{"formula": "C5H5BrClN", "sg": "Pca21", "xc": "r2SCAN+rVV10", "distance to the next valence band [eV]": 0.00}
{"formula": "MnInIBr4", "sg": "No. 12", "xc": "r2SCAN+U+rVV10", "band centre from the valence band top (filled shells, I 5p) [eV]": -1.26, "electrons per atom (filled shells, Br 4p)": 5.4, "band centre from the valence band top (filled shells, Br 4p) [eV]": -1.93}
{"formula": "Cd2(PO4)(OH)", "sg": "No. 2", "xc": "r2SCAN", "field gradient Vzz (H) [×10²¹ V/m²]": 4.05, "field gradient's asymmetry (H)": 0.02, "quadrupole coupling size (H) [MHz]": 0.280, "highest NQR line (H) [MHz]": 0.211, "field gradient Vzz (P) [×10²¹ V/m²]": -1.21, "field gradient's asymmetry (P)": 0.26}
{"formula": "IrB", "sg": "Cmcm", "xc": "r2SCAN", "colour CIELAB (L*)": 75, "colour CIELAB (a*)": 1, "colour CIELAB (b*)": -1, "colour CIELAB (C*)": 1}
{"formula": "BaZnF4", "sg": "Pnma", "xc": "r2SCAN", "mean Bader basin volume (Ba) [Å³]": 23.5, "mean Bader basin volume (Zn) [Å³]": 8.6, "mean Bader basin volume (F) [Å³]": 14.1}
{"formula": "Fr2Pb3I8", "sg": "No. 12", "xc": "r2SCAN+rVV10", "calculated least direct gap [eV]": 3.12, "calculated band gap with spin-orbit coupling [eV]": 2.38, "calculated least direct gap with spin-orbit coupling [eV]": 2.38}
{"formula": "Gd2Ge2O7", "sg": "Fd-3m", "xc": "r2SCAN", "nearest neighbours (Ge–O) [Å]": 1.92, "nearest neighbours (Gd–O) [Å]": 2.17}
{"formula": "LiTl2AgSe4", "sg": "I-4", "xc": "r2SCAN+rVV10", "distance to the next valence band [eV]": 0.00}